Calculated properties

When ZrTa2O7 (space group C2/c) is calculated with r2SCAN meta-GGA, the V/N is 12.3 A^3/atom.
When Na3V5O14 (space group P31m) is calculated with HSE06 hybrid DFT, the calculated bandgap is 3.64 eV.
We ran HSE06+TS (on r²SCAN+rVV10's structures) on MgSnO2(OH)2 (space group C2/m) (scheme: MBD-FI, parts: layers) and found that its E_exf (HSE06+TS) is 80.3 meV/Å².
When Ti5O2 (space group C2/c) is calculated with r2SCAN meta-GGA, the modulus of rigidity (G) is 89 GPa and the elastic modulus is 228 GPa.
We ran r2SCAN meta-GGA on Al2Se3 (space group Cc) and found that its incompressibility is 33 GPa.
We ran r2SCAN meta-GGA on Ti7Pd11In2 (space group P4/mmm) and found that its largest atom-resolved magnetic moment is 1.01 μB, its magnetic polarization J is 0.00 T, its spin polarization ratio at the Fermi energy (absolute value) is 0.00 % and its magnetic energy difference ΔE = E_other − EFM (lowest-energy other order) is -68 meV per magnetic atom.
We ran HSE06 hybrid DFT on Cu2SiSe3 (space group P31) and found that its calculated minimum direct energy gap is 1.18 eV, its calculated band gap including spin-orbit coupling is 1.16 eV, its volumetric mass density is 5.16 g/cm3 and its energy above the lowest-energy combination of other phases is -15 meV per atom. As measured, Cu2SiSe3 (β, monoclinic, Cc) has a density of 5.237 g/cm³ (X-ray density).
When Ba2SrO2(O2) (space group P4/nmm) is calculated with r²SCAN, of the electrons alone, at long wavelengths, the birefringence magnitude is 0.074 and the real part of the refractive index is 1.911.